bare (110) face of InP, reaction Sb(CH3)3(g) → Sb(CH3)2* + CH3* (dissociative adsorption; Sb(CH3)2 goes to the P atom and CH3 to the In atom) at two top atoms that face each other across a trough (bare In and bare P), cell area 1.47 nm² by r2SCAN+rVV10 (remark: its k-points omit Γ, so the gap may be too wide) -> position of the slab's highest filled level on the vacuum scale prior to the reaction step -5.61 eV, position of the initial slab's lowest empty electronic state relative to E_vac -3.66 eV